Mo<sub>3</sub>Ru<sub>3</sub>P<sub>2</sub> (No. 6) was studied in optB88-vdW (remark: doubtful: it includes the strain energy of another functional's geometry), where its formation energy per atom equals -0.08 eV atom⁻¹.
Within GGA-PBE, Lu2Mn3Co4C3 (P6/mmm) is found to have a formation energy per atom of -0.11 eV atom⁻¹.
Within LDA, 4Hc-TaSe2 (P63mc) (remark: doubtful: it includes the strain energy of another functional's geometry) is found to have a formation energy per atom of -0.80 eV atom⁻¹.
ordered W<sub>0.5</sub>Mo<sub>0.5</sub>B<sub>2</sub> (No. 164) (P-3m1 order with 0% unlike pairs) was studied in GGA-PBEsol, where its formation energy per atom equals -0.43 eV atom⁻¹.